| Crystal | Case | Functional | Remark | Result |
|---|---|---|---|---|
| amorphous In-Ga-O with In:Ga = 1:5 | Ga atom (bonded to 5 O at 1.88 to 2.08 Å), defect-free quenched configuration #7 | HSE06 on r²SCAN geometries | such values missed their lab check; a learned potential made the glass | ⁷¹Ga quadrupole coupling constant (C_Q) -9.1 MHz |
| amorphous In-Ga-O with In:Ga = 1:2 | Ga atom (neighbours O at 1.80, 1.82, 1.90 and 1.99 Å; nearest metal Ga at 2.97 Å; 2.1 Å from the defect) at an O vacancy (charge +2; the missing O was bonded to 1 In and 2 Ga; nearest metals Ga at 2.1 Å, Ga at 2.2 Å, In at 2.9 Å, In at 3.3 Å and Ga at 3.4 Å) | DFT (r2SCAN) | such values missed their lab check; a learned potential made the glass; the sign means little, as η is near 1 | ⁷¹Ga quadrupole coupling constant (C_Q) -29.1 MHz; EFG tensor asymmetry 0.89 |
| amorphous Ga2O3 | Ga atom (bonded to 5 O at 1.84 to 2.03 Å), defect-free, quenched sample 6 | HSE06 on r²SCAN geometries | such values missed their lab check; a learned potential made the glass; the sign means little, as η is near 1 | ⁷¹Ga quadrupole coupling constant (C_Q) -26.2 MHz |
| amorphous Ga-Zn oxide (Ga:Zn = 2:1) | Ga atom (bonded to 5 O; 3.86 Å from the defect) at interstitial H (charge -1; as H on metal; nearest metals Ga at 1.6 Å, Zn at 2.5 Å, Zn at 3.0 Å, Zn at 3.1 Å and Zn at 3.2 Å) | LAK on r²SCAN geometries | such values missed their lab check; a learned potential made the glass; usually not the lowest form at this charge | ⁷¹Ga quadrupole coupling constant (C_Q) 30.0 MHz |